Simulation summary

rev-vdW-DF2 predicts that atomic H adsorbate on Si-terminated PtSi(011), indexed with b < a < c, with a preadsorbed Si density of 15.8 per nm² (surface cell area 1.58 nm²) (remark: the surface itself rearranges; the layer rearranges into a lower form than its reference; an adsorbed state may be short-lived; the search may have missed a lower arrangement of the layer) has a minimum adsorbate–surface H–Si distance of 1.50 Å.